Simulation summary

Crystal  Space group  Method  Average electron effective mass [m_0]
MgCdSnS3  No. 156  LDA  0.25
Ag2Al2SSe3  No. 5  PBEsol  0.15